Within PBEsol, W2MoO9 [Cmmm] (-2.25% equibiaxial strain in (001), other strain components zero) is found to have a theoretical smallest direct gap of 1.110 eV.